rhombohedral Fe₆Pd₁₂Au (No. 148) / DFT (r2SCAN) / Au-site V_zz: 2.91 ×10²¹ V/m² / Au quadrupolar asymmetry parameter η_Q: 0.00 / modulus of the gold nuclear quadrupole coupling e²Qq/h: 38.5 MHz / maximum gold nuclear quadrupole resonance (NQR) frequency: 19.3 MHz
rhombohedral TlAuCl₂ (No. 166) / r²SCAN+rVV10 / Au-site V_zz: -35.1 ×10²¹ V/m² / Au quadrupolar asymmetry parameter η_Q: 0.00 / modulus of the gold nuclear quadrupole coupling e²Qq/h: 465 MHz / maximum gold nuclear quadrupole resonance (NQR) frequency: 232 MHz
monoclinic AuAsSe (No. 8) / r²SCAN+rVV10 / Au-site V_zz: 31.7 ×10²¹ V/m² / Au quadrupolar asymmetry parameter η_Q: 0.08 / modulus of the gold nuclear quadrupole coupling e²Qq/h: 420 MHz / maximum gold nuclear quadrupole resonance (NQR) frequency: 210 MHz
tetragonal CaAu₄Ga₄ (No. 137) / DFT (r2SCAN) / Au-site V_zz: -12.9 ×10²¹ V/m² / Au quadrupolar asymmetry parameter η_Q: 0.17
tetragonal Y₂RhAu (No. 123) / DFT (r2SCAN) / Au-site V_zz: -0.62 ×10²¹ V/m² / Au quadrupolar asymmetry parameter η_Q: 0.00
Rh5Pt (Amm2) / DFT (r2SCAN) / Pt-site V_zz: -1.03 ×10²¹ V/m² / Pt quadrupolar asymmetry parameter η_Q: 0.93
LiPbAuSe2 (P2/c) / r²SCAN+rVV10 / Au-site V_zz: -48.9 ×10²¹ V/m² / Au quadrupolar asymmetry parameter η_Q: 0.06 / modulus of the gold nuclear quadrupole coupling e²Qq/h: 647 MHz / maximum gold nuclear quadrupole resonance (NQR) frequency: 324 MHz
monoclinic Sr₄Ir₂Zn₃ (No. 12) / DFT (r2SCAN) / Ir-site V_zz: 21.1 ×10²¹ V/m² / Ir quadrupolar asymmetry parameter η_Q: 0.54 / modulus of the iridium nuclear quadrupole coupling e²Qq/h: 416 MHz / maximum iridium nuclear quadrupole resonance (NQR) frequency: 218 MHz
rhombohedral YIrF₆ (No. 148) / DFT (r2SCAN) / Ir-site V_zz: 1.42 ×10²¹ V/m² / Ir quadrupolar asymmetry parameter η_Q: 0.00 / modulus of the iridium nuclear quadrupole coupling e²Qq/h: 28.1 MHz / maximum iridium nuclear quadrupole resonance (NQR) frequency: 14.0 MHz
monoclinic KAuH (No. 12) / DFT (r2SCAN) / Au-site V_zz: -90.7 ×10²¹ V/m² / Au quadrupolar asymmetry parameter η_Q: 0.04
K5AuO2 (Cmcm) / r²SCAN+rVV10 / Au-site V_zz: 2.90 ×10²¹ V/m² / Au quadrupolar asymmetry parameter η_Q: 0.53 / modulus of the gold nuclear quadrupole coupling e²Qq/h: 38.3 MHz / maximum gold nuclear quadrupole resonance (NQR) frequency: 20.0 MHz
rhombohedral Hg₃MnBr₈ (No. 166) / r²SCAN+U+rVV10 / Hg-site V_zz: 2.89 ×10²¹ V/m² / Hg quadrupolar asymmetry parameter η_Q: 0.13 / modulus of the mercury nuclear quadrupole coupling e²Qq/h: 27.1 MHz / maximum mercury nuclear quadrupole resonance (NQR) frequency: 13.6 MHz
monoclinic PdAuO₂ (No. 12) / DFT (r2SCAN) / Au-site V_zz: -23.7 ×10²¹ V/m² / Au quadrupolar asymmetry parameter η_Q: 0.03 / modulus of the gold nuclear quadrupole coupling e²Qq/h: 313 MHz / maximum gold nuclear quadrupole resonance (NQR) frequency: 157 MHz
monoclinic Ag₂HgCl₂F₂ (No. 12) / DFT (r2SCAN) / Hg-site V_zz: -21.4 ×10²¹ V/m² / Hg quadrupolar asymmetry parameter η_Q: 0.09 / modulus of the mercury nuclear quadrupole coupling e²Qq/h: 201 MHz / maximum mercury nuclear quadrupole resonance (NQR) frequency: 100 MHz
orthorhombic RbAg₂Hg₂F₇ (No. 71) / DFT (r2SCAN) / Hg-site V_zz: 10.6 ×10²¹ V/m² / Hg quadrupolar asymmetry parameter η_Q: 0.46 / modulus of the mercury nuclear quadrupole coupling e²Qq/h: 99.3 MHz / maximum mercury nuclear quadrupole resonance (NQR) frequency: 51.3 MHz
rhombohedral BaGa₂Sb₂ (No. 166) / r²SCAN+rVV10 / Ba-site V_zz: -0.08 ×10²¹ V/m² / Ba quadrupolar asymmetry parameter η_Q: 0.00 / modulus of the barium nuclear quadrupole coupling e²Qq/h: 0.436 MHz / maximum barium nuclear quadrupole resonance (NQR) frequency: 0.218 MHz
tetragonal SrIrPdGaSn (No. 129) / DFT (r2SCAN) / Ir-site V_zz: 4.71 ×10²¹ V/m² / Ir quadrupolar asymmetry parameter η_Q: 0.00
monoclinic Ba₆AuAs₂ (No. 12) / r²SCAN+rVV10 / Au-site V_zz: 20.4 ×10²¹ V/m² / Au quadrupolar asymmetry parameter η_Q: 0.31 / modulus of the gold nuclear quadrupole coupling e²Qq/h: 270 MHz / maximum gold nuclear quadrupole resonance (NQR) frequency: 137 MHz / As quadrupolar asymmetry parameter η_Q: 0.11
AuNb2S4 (P3m1) / r²SCAN+rVV10 / Au-site V_zz: -20.5 ×10²¹ V/m² / Au quadrupolar asymmetry parameter η_Q: 0.00 / modulus of the gold nuclear quadrupole coupling e²Qq/h: 271 MHz / maximum gold nuclear quadrupole resonance (NQR) frequency: 135 MHz
BaPdPtAu3 (P-6m2) / DFT (r2SCAN) / Pt-site V_zz: -17.3 ×10²¹ V/m² / Pt quadrupolar asymmetry parameter η_Q: 0.00 / Au-site V_zz: 28.5 ×10²¹ V/m² / Au quadrupolar asymmetry parameter η_Q: 0.53
trigonal TlHgIrF₆ (No. 163) / DFT (r2SCAN) / Hg-site V_zz: 17.9 ×10²¹ V/m² / Hg quadrupolar asymmetry parameter η_Q: 0.00 / modulus of the mercury nuclear quadrupole coupling e²Qq/h: 168 MHz / maximum mercury nuclear quadrupole resonance (NQR) frequency: 83.9 MHz
LaPtSb (P63mc) / r²SCAN+rVV10 / Pt-site V_zz: 34.3 ×10²¹ V/m² / Pt quadrupolar asymmetry parameter η_Q: 0.00
orthorhombic Ba₂PtAu₃ (No. 25) / DFT (r2SCAN) / Pt-site V_zz: 20.9 ×10²¹ V/m² / Pt quadrupolar asymmetry parameter η_Q: 0.12
tetragonal Sc₄AuZn₃ (No. 123) / DFT (r2SCAN) / Au-site V_zz: -10.3 ×10²¹ V/m² / Au quadrupolar asymmetry parameter η_Q: 0.00 / modulus of the gold nuclear quadrupole coupling e²Qq/h: 136 MHz / maximum gold nuclear quadrupole resonance (NQR) frequency: 68.1 MHz